DFT results

Task: estimate the DFT-HSE06 result for hexagonal Mg2RuSn in P63/mmc, no. 194 (remark: doubtful: it includes the strain energy of another functional's geometry).
Answer: formation enthalpy -0.22 eV/atom

Q: What does DFT (LDA) give for rhombohedral TaSiC2 in R3m, no. 160?
A: The formation enthalpy is 0.10 eV/atom.